Calculated properties

Crystal & Symmetry & Case & Method & Remark & Result \\
\hline
Zr₂ScAs & Cmcm & substitutional antimony on the arsenic site, 1 in 6 & r²SCAN & - & length of lattice vector a 3.626 angstrom; unit-cell parameter b 10.70 angstrom; length of lattice vector c 8.843 angstrom; ⟨dNN⟩ (dopant site, 9-fold coordination) 2.938 angstrom; lattice volume change on a per-atom basis 1.918 % \\
SiO₂ & C2/m & substitutional aluminum on the silicon site (site 2 of 3), 1 in 12 & GGA-PBEsol & - & substitutional energy 2.70 eV \\
In₄SnMgS₈ & R3m & substitutional lead on the indium site (6-fold site), 1 in 8 & AM05 & doubtful: it includes the strain energy of another functional's geometry & substitutional energy 0.52 eV \\
Ba2CuGa3Al4 & P-4m2 & neutral Ga vacancy (5-fold site), 30-atom cell & GGA-PBEsol & - & N(E) within ~0.4 eV of EF 0.394 states/eV per atom \\
PtRhMo₂ & Pmm2 & neutral platinum vacancy defect, 32-atom cell & HSE & - & N(E) within ~0.4 eV of EF 0.553 states/eV per atom \\
As2O3 & P21 & sheet, 1 layer & r2SCAN+D3(BJ) & - & CBM depth below vacuum 2.12 eV \\
FePtPdCu & I-4m2 & Ni substituting for Pt, 1 in 8 & r²SCAN & - & length of lattice vector a 3.929 angstrom; length of lattice vector c 6.966 angstrom; ⟨dNN⟩ (dopant site, 12-fold coordination) 2.634 angstrom; lattice volume change on a per-atom basis -1.057 % \\
FrNa2SbS4 & I-42m & (100) surface, 7.3 Å film & HSE & - & surface formation energy 0.20 J m-2 \\
Au₂Nb & P6/mmm & substitutional indium on the niobium site, 1 in 9 & optB86b-vdW & - & N(E) within ~0.4 eV of EF 0.470 states/eV per atom \\
SnZnCo & - & (100) film, about 10 Å thick (on the ordered crystal's own axes) & LDA & - & N(E) within ~0.2 eV of EF 0.680 states/eV per atom \\
ordered PtS₀.₅Se₁.₅ & - & sheet & r²SCAN & doubtful & CBM depth below vacuum 4.61 eV \\
Al₃IrHf₂ & R3̄m & neutral hafnium vacancy defect, 24-atom cell, from the pure elements & rSCAN & doubtful: it includes the strain energy of another functional's geometry & formation energy E_f 3.17 eV \\
Al₁₆Rh₇Ti₆ & Fm3̄m & - & optB88-vdW & - & N(E) within ~0.4 eV of EF 0.573 states/eV per atom \\
AlLa₂Si & Amm2 & neutral lanthanum vacancy defect (next to 3 Al and 4 Si), 48-atom cell & r2SCAN+SOC & - & N(E) within ~0.4 eV of EF 0.760 states/eV per atom \\
Hg6Te5Se & Pm & - & Stillinger-Weber (force field) & - & cell volume per atom 32.7 Å^3/atom \\
GaZn₈Ag₂(100) surface & C2/m & 13.4 Å film & N12 & - & E_vac − EF 3.84 eV \\
Al₃Co₂Nb & P4/mmm & substitutional zinc on the aluminum site (8-fold site), 1 in 12 & GGA-PBEsol & - & substitutional energy 1.04 eV \\
ZnSc₃Mg & - & (010) film, about 10 Å thick ({001} on the underlying tetragonal axes), with Y for the outermost Sc & GGA-PBEsol & - & avg. NN distance rNN 2.971 angstrom; z_max − z_min of the atomic positions 7.522 angstrom; distance from a substituted site to the nearest host atom in the film 3.079 angstrom \\
Mo2CoB2 & Immm & - & HSE & doubtful: it includes the strain energy of another functional's geometry & enthalpy of formation -0.38 eV/atom \\
Cd₄Pt₂Ba & P4₂/mnm & substitutional mercury on the cadmium site, 1 in 16 & LDA & doubtful: it includes the strain energy of another functional's geometry & substitutional energy -0.05 eV \\
NbTa₄Ge & Amm2 & - & LDA & doubtful: it includes the strain energy of another functional's geometry & enthalpy of formation -0.09 eV/atom \\
Sc₆Mg₂CO & Fm3̄m & substitutional cadmium on the magnesium site, 1 in 6 & r2SCAN+SOC & - & substitutional energy -0.96 eV \\
Co₂Ca₂BC & Imma & - & SevenNet-0 (machine-learned potential) & - & cell volume per atom 17.1 Å^3/atom \\
In₅NP₂As₂(010) surface & Cm & 4.1 Å film & HSE & - & computed bandgap energy 2.40 eV \\